[transition-state theory on HSE06-D3(BJ)//r2SCAN+rVV10] OH-terminated α-cristobalite SiO2(101) (single silanols, 4.9 OH/nm²), reaction O-H* + MoO2Cl2 → O-MoO2Cl* + HCl at a full inhibitor layer of (dimethylamino)trimethylsilane (bound by SiMe3(NMe2) + H* → SiC3H9* + C2H7N; 2.5 per nm²), less one molecule per cell,, lateral cell area 1.63 nm², under 10 Pa of gas (remark: not checked against measurements; with estimated vibrations): log10 of net reaction events per site per second at 250 °C, disregarding competing reactions = -0.9, log10 of net reaction events per site per second at 400 °C, disregarding competing reactions = -0.9, log10 of net reaction events per site per second at 550 °C, disregarding competing reactions = -0.9
[transition-state theory on ωB97M-V//r2SCAN+rVV10] amorphous Si3N4 with 4.3 NH2 and 4.3 NH per nm², reaction N-H* + MoO2Cl2 → N-MoO2Cl* + HCl at a full inhibitor layer of benzotriazole (bound by benzotriazole + NH2* → C6H4N3* + NH3; 3.4 per nm²), 1.16 nm² cell, gas at 10 Pa (remark: not checked against measurements; a higher saddle may lie on the way; an unconfirmed saddle; its edge-sharing tetrahedra may be unusually reactive; one patch of a glass that a learned potential made; other bonds change too; the by-product is still bonded; the slab has a lower form; with estimated vibrations): log10 of net reaction events per site per second at 250 °C, disregarding competing reactions = -10.7, log10 of net reaction events per site per second at 400 °C, disregarding competing reactions = -8.4, log10 of net reaction events per site per second at 550 °C, disregarding competing reactions = -7.0